Computed values

crystal	case	functional	remark	Co 2p3/2 BE (vs. E_F, one-point calibration to experiment) [eV]
clean Si-Co-Si trilayer-terminated CoSi₂(111)	surface Co atom (bonded to 7 Si, and to C of the adsorbate; 0.5 Å below the adsorbate-free surface's top heavy atom) beside reacted CF2 (split into CF (on Co and Si) and F (on Si)), coverage = 0.91/nm2	RPBE ΔSCF on r2SCAN+rVV10 geometries	its lab check passed, but had no case like this; its calibration, in a metal, may not carry over; other products may be lower	778.38